DFT results

monoclinic HfO2 (P21/c), interstitial Hf, in its lowest form at each charge
functional: HSEsol
remark: not checked against measurements
E(3+/2+) - E_VBM: 3.85 eV
pressure coefficient of the (+3/+2) charge transition level with respect to the valence band edge: -13 meV/GPa
pressure coefficient of E_C − ε(+3/+2): 24 meV/GPa